NiCp(NO) adsorbed on Al/Ni-terminated NiAl(110) precovered with 22.4 Ni per nm², 0.94 nm² cell | rev-vdW-DF2 (remark: the surface itself rearranges; the layer rearranges into a higher form than its reference, and a lower one may exist; an adsorbed state may be short-lived) | d_N–O of the adsorbed species 1.20 Å